Computed values

formula & space group & case & method & remark & result \\
\hline
wz-AlN:Zn,Ge with 25% Zn and 25% Ge as percentages of all cation sites & - & zero external stress, random alloy modelled by one Al₂₄Zn₁₂Ge₁₂N₄₈ SQS & r2SCAN & not checked against measurements & lattice constant a 3.148 Å; lattice constant c 5.102 Å \\
pristine Co(0001) & - & ordered monolayer of the sulfonic acid C8H18O3S (R-SO3H → RSO3* + ½ H2, R = octyl), areal density 3.81 nm⁻², 1-molecule supercell & rev-vdW-DF2 & this kind of calculation missed its lab check; such tilts were far too large & tilt of the tails from the surface normal 50 degrees \\
gaseous MoO(Me-amd)2 & - & name: bis(N,N'-dimethylacetamidinato)oxomolybdenum & PBE0-D3(BJ)//ωB97X-D3(BJ) & not checked against measurements; the ion is at best metastable & anion vertical detachment energy 0.42 eV \\
amorphous InGaZnO₄ with a low mass density of 4.75 g cm⁻³ & - & Zn atom (bonded to 4 O; 3.54 Å from the defect) at an O vacancy holding two H (charge 0; as two H on metals; the missing O was bonded to 2 In, 1 Ga and 1 Zn; nearest metals Zn at 2.0 Å, Ga at 2.4 Å, In at 2.5 Å, In at 2.5 Å and Ga at 3.3 Å) & r2SCAN & not checked against measurements; a learned potential made the glass; with the core hole its sign may differ & initial-state Zn 1s binding-energy shift (relative to its element's mean in the defect-free film) -0.21 eV; initial-state Zn 1s binding-energy shift (relative to the same atom without the defect) -0.27 eV \\
NH₂ elimination from gaseous MoCl₂(NH₂)⁺ yielding MoCl₂⁺ & - & - & ωB97M-V//ωB97X-D3(BJ) & not checked against measurements & dissociation energy at 0 K 3.98 eV \\
α-BeO & - & substitutional C on the O site & r2SCAN & this charge state isn't settled & Bader charge of the C atom (defect charge -2) -3.21 e \\
H-terminated Ge(110) (apart from the reaction site) & - & band of the bend of SH bonded to Ge (one mode per cell) at the reacting site after the step H2S(g) → SH* + H* (at two bonded surface atoms (bare Ge and bare Ge)), 1.4 nm² supercell & r2SCAN+rVV10 & the product may have lower forms & harmonic wavenumber 704 cm-1; harmonic wavenumber with D in place of H 513 cm-1 \\
Si & Fd3̄m & Ni interstitial at the (111) intrinsic stacking fault, 0 charge state, referenced to its preferred site in the bulk & PBEsol on rescaled r2SCAN geometries (VASP) & not checked against measurements & site energy (1.6 Å from the fault's middle, beside 2 Si) -0.361 eV \\